Calculated properties

According to r2SCAN molecular dynamics, the recoil ejection of SiH3 from the surface of Si(110), with one H on each top Si atom, then modified (added H: 6.4 per nm²) (kick along the outward normal to the group SiH3 as a whole, which has 1 Si-Si bond to the surface and whose Si lies 1.36 Å below the highest atom, 1.25 nm² cell at 0 K, one trajectory after a recoil of 5.11 eV) has an increase in potential energy at t = 9.19 fs of 0.49 eV, an increase in potential energy at t = 19.71 fs of 1.28 eV, an increase in potential energy at t = 31.65 fs of 1.96 eV, an increase in potential energy at t = 44.49 fs of 2.51 eV, an increase in potential energy at t = 62.03 fs of 3.05 eV and an increase in potential energy at t = 84.03 fs of 3.59 eV.
According to r2SCAN molecular dynamics, the recoil ejection of AlF2 from the surface of amorphous Al2O3 bearing OH, reconstructed and then loaded with 5.4 HF per square nanometre (10.2 eV recoil of AlF2 as a whole along the outward surface normal, with 2 Al-O and 1 Al-F bonds to the surface and Al 1.29 Å below the highest atom, 1.11 nm² cell, 0 K, single trajectory) (remark: may be off, as the trajectory didn't conserve energy well; a learned potential made the glass) has an increase in potential energy at t = 135.04 fs of 6.16 eV, an increase in potential energy at t = 165.04 fs of 5.53 eV, an increase in potential energy at t = 189.19 fs of 5.67 eV, an increase in potential energy at t = 221.09 fs of 6.50 eV and an increase in potential energy at t = 269.17 fs of 5.76 eV.
At the r2SCAN molecular dynamics level, the recoil ejection of InCl from the surface of rearranged form of amorphous InGaZnO4 with OH, then modified (added HCl: 0.9 per nm²) (kick along the outward normal to the group InCl as a whole, which has 5 In-O bonds to the surface and whose In lies 1.94 Å below the highest atom, 1.16 nm² cell at 0 K, one trajectory after a recoil of 10.08 eV) (remark: may be off, as the trajectory didn't conserve energy well; a learned potential made the glass) shows an increase in potential energy at t = 14.8 fs of 0.97 eV, an increase in potential energy at t = 29.8 fs of 2.20 eV, an increase in potential energy at t = 47.8 fs of 3.57 eV, an increase in potential energy at t = 67.3 fs of 4.64 eV, an increase in potential energy at t = 94.3 fs of 6.17 eV and an increase in potential energy at t = 128.8 fs of 6.94 eV.
According to r2SCAN molecular dynamics, one impact of a neutral 25 eV Kr atom on (2×1)-reconstructed Si0.5Ge0.5(100) surface with every dimer atom capped by a single Cl (incident at 0° to the surface normal, trajectory 0.53 Å from Cl (height 2.0 Å above the top) and 1.22 Å from a top-level Ge, 0 K slab, depth zero at the host's highest atom and increasing inward) (remark: one trajectory, not a mean) has an increase in potential energy at t = 61.5 fs of 4.94 eV, an increase in potential energy at t = 82.9 fs of 9.49 eV, an increase in potential energy at t = 187 fs of 15.31 eV, an increase in potential energy at t = 313 fs of 14.25 eV, an increase in potential energy at t = 397 fs of 13.00 eV and an increase in potential energy at t = 523 fs of 11.49 eV.
According to r2SCAN molecular dynamics, one impact of a neutral 25 eV Ar atom on hydroxylated monoclinic HfO2(001), with 7.6 bridging OH per nm², after adding 7.6 HF per nm² (normal impact, in-plane distance from the aim point 1.80 Å for H (height 0.1 Å) and 0.96 Å for F (depth 0.9 Å), sample at 0 K, depths referenced to the topmost host atom, negative outward) (remark: the total energy wasn't well conserved; one trajectory, not a mean) has an increase in potential energy at t = 39.6 fs of 13.22 eV, an increase in potential energy at t = 59.1 fs of 15.68 eV, an increase in potential energy at t = 130.5 fs of 14.12 eV, an increase in potential energy at t = 189.2 fs of 12.71 eV, an increase in potential energy at t = 214.9 fs of 12.29 eV and an increase in potential energy at t = 263.4 fs of 11.47 eV.
At the r2SCAN molecular dynamics level, one impact of a neutral 15 eV Ar atom on GaN(0001) with an Cl to top-Ga ratio of 3:4 (normal incidence, aimed 0.1 Å from the highest atom (Cl), path passing 0.13 Å from Cl 2.1 Å above the top and 0.40 Å from Ga at the top, slab at 0 K, depth below the host's highest atom (negative above)) (remark: the total energy wasn't well conserved; one trajectory, not a mean) shows an increase in potential energy at t = 1.3 fs of -0.02 eV, an increase in potential energy at t = 8.9 fs of 0.07 eV, an increase in potential energy at t = 16.6 fs of 1.04 eV, an increase in potential energy at t = 25.1 fs of 6.12 eV, an increase in potential energy at t = 29.7 fs of 8.45 eV and an increase in potential energy at t = 54.2 fs of 3.91 eV.
According to r2SCAN molecular dynamics, one impact of a neutral 50 eV Ar atom on Mo(110) covered by a half-monolayer O adlayer in threefold hollows, (2×1) periodicity (incidence at 75° to the normal, projectile path 1.77 Å from O raised 1.1 Å above the top and 0.94 Å from O raised 1.1 Å above the top, 0 K slab, depths from the highest atom of the host, negative above it) (remark: one trajectory, not a mean) has an increase in potential energy at t = 25.9 fs of 0.00 eV, an increase in potential energy at t = 30.1 fs of 0.30 eV, an increase in potential energy at t = 60 fs of 1.46 eV, an increase in potential energy at t = 71.3 fs of 4.98 eV, an increase in potential energy at t = 86.7 fs of 3.84 eV and an increase in potential energy at t = 122.5 fs of 3.71 eV.
According to r2SCAN molecular dynamics, one impact of a neutral 25 eV He atom on clean (100)-oriented tungsten surface (incident at 90° to the surface plane, undeflected path 1.16 Å from one W and 1.63 Å from a second, both in the topmost layer, target temperature 0 K, depth increasing inward from the highest host atom) (remark: one trajectory, not a mean) has an increase in potential energy at t = 0.4 fs of 0.04 eV, an increase in potential energy at t = 2.3 fs of 0.17 eV, an increase in potential energy at t = 4.1 fs of 0.51 eV, an increase in potential energy at t = 6 fs of 1.50 eV, an increase in potential energy at t = 8 fs of 5.89 eV and an increase in potential energy at t = 10.3 fs of 9.74 eV.
According to r2SCAN molecular dynamics, the recoil ejection of AlF from the surface of initially clean Al(110) with 6.7 F atoms added per nm² (single 8.25 eV recoil event, entire AlF fragment knocked perpendicularly away from the surface, initially held by 4 Al–F bonds with its Al atom 1.64 Å lower than the highest atom, lateral cell area 0.90 nm², 0 K) has an increase in potential energy at t = 9.04 fs of 1.40 eV, an increase in potential energy at t = 21.25 fs of 4.53 eV, an increase in potential energy at t = 37.35 fs of 5.71 eV, an increase in potential energy at t = 63.5 fs of 5.29 eV and an increase in potential energy at t = 92.76 fs of 5.36 eV.
According to r2SCAN molecular dynamics, one impact of a neutral 25 eV F atom on freestanding graphene (incident along the normal, aimed at a point 0.1 Å from the highest C atom, on a line that passes 0.10 Å from C at the top and 1.36 Å from C at the top, slab at 0 K, depths below the host's highest atom, negative above it) (remark: one trajectory, not a mean) has an increase in potential energy at t = 63.1 fs of 16.54 eV, an increase in potential energy at t = 103.6 fs of 12.82 eV and an increase in potential energy at t = 144.6 fs of 10.19 eV.
At the r2SCAN molecular dynamics level, the recoil ejection of O from the surface of bare α-MoO3(010) (kick along the outward normal to the O atom, which has 2 O-Mo bonds to the surface and lies 1.95 Å below the highest atom, 1.29 nm² cell at 0 K, one trajectory after a recoil of 10.34 eV) shows an increase in potential energy at t = 4.88 fs of 0.75 eV, an increase in potential energy at t = 10.13 fs of 2.78 eV, an increase in potential energy at t = 15.29 fs of 4.84 eV, an increase in potential energy at t = 22.89 fs of 5.86 eV, an increase in potential energy at t = 32.34 fs of 6.97 eV and an increase in potential energy at t = 44.76 fs of 7.78 eV.
At the r2SCAN molecular dynamics level, one impact of a neutral 50 eV Ar atom on rearranged form of bare β-Si3N4(0001) (incident at 75° from the normal, on a line that passes 0.98 Å from N at the top and 1.38 Å from Si 0.6 Å below the top, slab at 0 K, depths below the host's highest atom, negative above it) (remark: one trajectory, not a mean) shows an increase in potential energy at t = 169.7 fs of 5.56 eV.
According to r2SCAN molecular dynamics, one impact of a neutral 25 eV Ar atom on amorphous SiO2 with 4.1 Si-CH3 per nm² (incident along the normal, aimed at a point 0.1 Å from the middle of the widest gap between the top atoms, on a line that passes 1.83 Å from O 1.7 Å below the top and 1.53 Å from O 2.5 Å below the top, slab at 0 K, depths below the host's highest atom, negative above it) (remark: the total energy wasn't well conserved; one trajectory, not a mean; a learned potential made the glass) has an increase in potential energy at t = 1.2 fs of -0.03 eV, an increase in potential energy at t = 7.1 fs of 0.03 eV, an increase in potential energy at t = 13 fs of 0.33 eV, an increase in potential energy at t = 19 fs of 1.19 eV, an increase in potential energy at t = 25.2 fs of 2.98 eV and an increase in potential energy at t = 31.7 fs of 5.22 eV.
At the r2SCAN molecular dynamics level, the recoil ejection of Cl from the surface of monolayer MoS2 with 2.9 Cl per nm² added (outermost Cl atom with 1 Cl-Mo bond to the surface, 3.439 eV recoil along the outward surface normal, 1.40 nm² cell, 0 K, single trajectory) shows an increase in potential energy at t = 14 fs of 0.88 eV, an increase in potential energy at t = 27.08 fs of 1.71 eV, an increase in potential energy at t = 47.06 fs of 2.37 eV and an increase in potential energy at t = 71.87 fs of 2.59 eV.
According to r2SCAN molecular dynamics, the recoil ejection of Cl from the surface of initially clean Cu(111) with 18.2 Cl atoms added per nm² (4.337 eV primary knock-on atom Cl in the topmost position, 2 Cl–Cu bonds to the slab, directed along the normal toward vacuum, 0.66 nm² cell, 0 K, one simulation) has an increase in potential energy at t = 10.64 fs of 0.66 eV, an increase in potential energy at t = 23.57 fs of 1.72 eV, an increase in potential energy at t = 39.36 fs of 2.51 eV, an increase in potential energy at t = 58.95 fs of 2.96 eV and an increase in potential energy at t = 78.18 fs of 3.12 eV.
At the r2SCAN molecular dynamics level, the recoil ejection of O from the surface of clean TiN(100) surface after addition of 11.2 O/nm² (10.04 eV primary knock-on atom O in the topmost position, 2 O–Ti bonds to the slab, directed along the normal toward vacuum, 0.71 nm² cell, 0 K, one simulation) shows an increase in potential energy at t = 5.01 fs of 1.41 eV, an increase in potential energy at t = 10.73 fs of 4.13 eV, an increase in potential energy at t = 16.65 fs of 5.91 eV, an increase in potential energy at t = 25.47 fs of 7.12 eV, an increase in potential energy at t = 36.48 fs of 8.06 eV and an increase in potential energy at t = 49.93 fs of 8.41 eV.